Simulation summary

When Ag4Zn3In (Immm) is calculated with r2SCAN, the energy of formation is 0.01 eV per atom.

We ran r2SCAN on rhombohedral AgIn₄S₈Sn (R3m) and found that its energy of formation is -0.64 eV per atom.

We ran r2SCAN on tetragonal FeGe₂ (P4₂/mnm) and found that its energy of formation is 0.17 eV per atom.

When triclinic C₁₀H₁₅Cl₂N₃Zn (P-1) is calculated with r2SCAN+rVV10, the energy of formation is -0.21 eV per atom.

When ScAg2Al (Fm-3m) is calculated with r2SCAN, the energy of formation is -0.33 eV per atom.

We ran r2SCAN+U on rhombohedral BaMn₂O₈V₂ (R-3) and found that its energy of formation is -2.57 eV per atom.

We ran r2SCAN on monoclinic IrSi₃Y₃ (C2/m) and found that its energy of formation is -1.00 eV per atom.

We ran r2SCAN on tetragonal AlMoNi₁₄ (P4/mmm) and found that its energy of formation is -0.09 eV per atom.

We ran r2SCAN on tetragonal AsNNiSr₂ (P4/mmm) and found that its energy of formation is -0.85 eV per atom.

When trigonal ordered ZrTe₁.₅Se₀.₅ (P-3m1) is calculated with r2SCAN+rVV10, the energy of formation is -1.18 eV per atom.

We ran r2SCAN on tetragonal AlHf₂Pd₉ (P4/mmm) and found that its energy of formation is -0.81 eV per atom.

When rhombohedral O₃Y₂ (R-3c) is calculated with r2SCAN, the energy of formation is -3.82 eV per atom. When O3Y2 (Ia-3) is measured, the formation enthalpy is -1900 kJ/mol (298 K).

We ran r2SCAN on orthorhombic F₄HPu (Cmcm) and found that its energy of formation is -3.29 eV per atom.

When POF (P21) is calculated with r2SCAN+rVV10, the energy of formation is -2.03 eV per atom.

When cubic SbTi₆Zn (Pm-3) is calculated with r2SCAN, the energy of formation is -0.26 eV per atom.

We ran r2SCAN+rVV10 on KAg2YBr6 (R3) and found that its energy of formation is -1.40 eV per atom.

When orthorhombic Ag₄F₃ (Amm2) is calculated with r2SCAN, the energy of formation is -0.96 eV per atom.

We ran r2SCAN+rVV10 on monoclinic Pa₂S₆Sn (C2/c) and found that its energy of formation is -1.41 eV per atom.

We ran r2SCAN on orthorhombic La₅MnPb₃ (Pbcm) and found that its energy of formation is -0.58 eV per atom.

When monoclinic As₄HfNiPd₃Zr₂ (Pm) is calculated with r2SCAN, the energy of formation is -0.88 eV per atom.

We ran r2SCAN on tetragonal AlCa₂Ni₄P₃ (P-4m2) and found that its energy of formation is -0.84 eV per atom.

We ran r2SCAN on monoclinic BCaHO₃ (P2₁) and found that its energy of formation is -2.57 eV per atom.

We ran r2SCAN on Sc5Ni2Sb (I4/mcm) and found that its energy of formation is -0.57 eV per atom.

We ran r2SCAN+rVV10 on trigonal Cl₆HgPuSn (P312) and found that its energy of formation is -1.50 eV per atom.

When orthorhombic NbRu₅Ta₆ (Immm) is calculated with r2SCAN, the energy of formation is -0.37 eV per atom.

When orthorhombic SbSc₂Y (Cmcm) is calculated with r2SCAN+rVV10, the energy of formation is -0.69 eV per atom.

We ran r2SCAN on orthorhombic Ga₄Mg₂Zn₃ (Fmmm) and found that its energy of formation is -0.03 eV per atom.

We ran r2SCAN on monoclinic Ag₈Al₃ (C2/m) and found that its energy of formation is -0.03 eV per atom.

We ran r2SCAN on triclinic Ga₂Mg₄Sn₃ (P-1) and found that its energy of formation is -0.07 eV per atom.

When YAuAs2 (Cmce) is calculated with r2SCAN, the energy of formation is -0.83 eV per atom.

We ran r2SCAN on cubic Ag₄CaSn₁₂ (Im-3) and found that its energy of formation is 0.05 eV per atom.

When Ca4In3Ge (P4/mmm) is calculated with r2SCAN, the energy of formation is -0.57 eV per atom.